Q: What does r²SCAN give for an O atom (neighbours Ga at 1.85 Å (which has 4 O), Zn at 1.96 Å (3 O), Ga at 1.97 Å (5 O); 3.08 Å from the defect) at an O vacancy holding one H (charge 0; as H on metal; the missing O was bonded to 2 In and 2 Zn; nearest metals In at 2.0 Å, Zn at 2.2 Å, Zn at 2.2 Å, In at 2.2 Å and Ga at 2.7 Å) in low-density amorphous InGaZnO$_4$ (5.24 g/cm³) (remark: a learned potential made the glass; it may ionize in a larger cell; this form is never the stable one in HSE06)?
A: The l = 0 component of the spin population in the atom's PAW augmentation sphere is 0.008 electrons and the atomic p spin population (PAW sphere) is 0.059 electrons.

Q: What does r²SCAN give for an O atom (neighbours Ga at 1.82 Å (which has 4 O), Ga at 1.85 Å (3 O), In at 2.35 Å (5 O); 3.48 Å from the defect) at an O vacancy with one H 3.1 Å away (charge 0; as a hydroxyl; the missing O was bonded to 1 In and 2 Ga; the metals nearest to the vacant site are Ga at 1.5 Å, Ga at 1.5 Å, Ga at 3.0 Å, In at 3.0 Å and In at 3.4 Å) in indium gallium oxide (amorphous, 1 In per 5 Ga) (remark: a learned potential made the glass; this form is never the stable one in HSE06)?
A: The l = 0 component of the spin population in the atom's PAW augmentation sphere is 0.006 electrons and the atomic p spin population (PAW sphere) is 0.054 electrons.